DFT results

| crystal | system | functional | surface energy [J/m2] |
|---|---|---|---|
| PbFCl-type barium hydride chloride (100) | film thickness 6.5 Å | DFT-PBEsol | 0.5 |